According to r2SCAN+SOC, the (11-20) surface of Zr2Mo2C3 (R3m) (4.7 Å film) has a work function Φ of 3.3 eV. According to DFT-LDA, the (10-10) surface of PtAu (P63/mmc) (14.5 Å film) has a work function Φ of 5.8 eV. According to r2SCAN meta-GGA, the (110) face of tetragonal Hf₂Pd₃Ag (#99) (7.3 Å film) has a work function Φ of 4.2 eV. At the HISS level, the (110) face of cubic FeRhCoGa (#216) (6.2 Å film) (remark: doubtful: the cells may be in different spin or electronic states, so their differences needn't come from the stated change) shows a work function Φ of 4.6 eV. At the r2SCAN meta-GGA level, a (110) film of MgYAuCu (about 7 Å thick, with Ag for the outermost Au) shows a work function Φ of 3.4 eV. At the HSE06 hybrid DFT level, the (001) face of orthorhombic TiNiAl₂ (#63) (15.6 Å film) shows a work function Φ of 4.0 eV. At the HSE06 hybrid DFT level, the (100) surface of LaPd2SbP (P4/nmm) (4.5 Å film) shows a work function Φ of 4.4 eV. According to vdW-DF-cx, the (101̄0) face of hexagonal Zr₃Ir₂AuAl₃ (#189) (18.9 Å film) has a work function Φ of 3.6 eV. At the DFT (PBEsol) level, the (110) surface of VMnAl2 (F-43m) (16.6 Å film) (remark: doubtful) shows a work function Φ of 4.6 eV. At the r2SCAN+SOC level, the (10-11) surface of RhPd (P-3m1) (9.1 Å film) shows a work function Φ of 4.8 eV. At the WC level, the (112̄0) face of rhombohedral Y₂InP (#166) (3.9 Å film) shows a work function Φ of 3.3 eV. According to HSE06 hybrid DFT, the (101) face of tetragonal FeRh₃Al₂ (#123) (8.4 Å film) has a work function Φ of 4.1 eV.